crystal & space group & functional & result \\
\hline
simple cubic elemental bismuth & - & r2SCAN+rVV10 & average atomic basin volume of bismuth from Bader analysis 33.8 Å3 \\
Hf2GaC & R3m & r2SCAN & average atomic basin volume of hafnium from Bader analysis 13.9 Å3; average atomic basin volume of gallium from Bader analysis 23.5 Å3; average atomic basin volume of carbon from Bader analysis 13.6 Å3 \\